## the reactant complex of the gas-phase ligand exchange AlH(CH3)2 + AlCl3 → AlH(CH3)Cl + Al(CH3)Cl2, singlet
ωB97X-D3(BJ) results
entropy at 298 K and 1 bar relative to the separated reactants: -167.1 J/(mol K)
Al-Al distance (additional bond between the two reactants): 2.78 Å
Al-Al Mayer bond order (additional bond between the two reactants): 0.20
H-Al distance (additional bond between the two reactants): 1.67 Å
H-Al Mayer bond order (additional bond between the two reactants): 0.53
total Hirshfeld charge on the first reactant's atoms: 0.06 e

## CH3CH(CH3)NCH2 adsorbed on Ni/Si-terminated NiSi(010) (axes b < a < c)
optB88-vdW//rev-vdW-DF2 results
remark: the same calculation in rev-vdW-DF2 missed its lab check
adsorption energy (negative if bound): -2.53 eV
formation energy (against CH4(g), NH3(g) and H2(g)): 1.59 eV

## (Gd,Ga):ZrO2, tetragonal P42/nmc, 6.25% Gd plus 6.25% Ga cation-site substitution with compensating vacancies on 3.12% of O sites, stress-free, Zr28Gd2Ga2O62 SQS supercell, one configuration
HSE06 on r2SCAN+rVV10 geometries results
remark: not checked against measurements; 4f levels left out
calculated band gap (counting any defect levels): 5.51 eV

## amorphous HfO2 surface with F at an areal density of 6.7 atoms/nm², N atom (bonded to 2 C, and to Hf of the surface) of intact adsorbed pyridine, adsorbed at a surface density of 0.84 × 10¹⁴ per cm²
HSE06 ΔSCF on r2SCAN+rVV10 geometries results
remark: its lab check passed, but had no case like this; one small patch, and a learned potential made the glass; the surface is metastable, as it has a lower form
core-level N 1s binding energy (from the vacuum level of the adsorbate-free surface, calibrated to one measured line): 405.52 eV

## the aqueous cleavage of the Ti-O bond of Ti(OH)2F-OTi(OH)3 (a cluster model of TiO2) by F⁻, 3 further explicit waters, etchant at 1 mol/L, a path on which the metal first binds the new group
LC-ωPBE-D3(BJ)/SMD//B3LYP-D4 results
remark: this method missed its lab check; includes the metal's uptake of water; the metal may hold too few waters; forms with a further bridge, which can be much lower, were left out
Gibbs energy of the reactant complex relative to the separated reactants (25 °C): 1.8 kJ/mol
Gibbs energy of the first transition state relative to the separated reactants (Ti-F forms, 25 °C): 24.8 kJ/mol
Gibbs energy of the first intermediate relative to the separated reactants (with the bond whole and a new group other than water on the metal, 25 °C): -27.8 kJ/mol
Gibbs energy of the second transition state relative to the separated reactants (H transfer, 25 °C): 5.8 kJ/mol
Gibbs energy of the second intermediate relative to the separated reactants (with the bond whole and a new group other than water on the metal, 25 °C): -8.8 kJ/mol
Gibbs energy of the third transition state relative to the separated reactants (Ti-O breaks, 25 °C): 16.5 kJ/mol

## gas-phase reaction MoOBr4 → MoBr4 + O
r2SCAN-D4//PBE0-D3(BJ) results
remark: not checked against measurements
reaction enthalpy at 298 K: 475.8 kJ/mol

## gas-phase dissociative ionization e⁻ + RhCp(NMe3) → Rh(NMe3)⁺ + Cp + 2 e⁻
ωB97M-V//ωB97X-D3(BJ) results
remark: not checked against measurements; a ground state's spin is unsure
thermochemical threshold energy at 0 K: 9.01 eV

## gas-phase dissociative electron attachment e⁻ + GaMe3(SMe2) → GaMe3⁻ + Me2S
r2SCAN-D4//ωB97X-D3(BJ) results
remark: not checked against measurements
thermochemical threshold energy at 0 K: 0.64 eV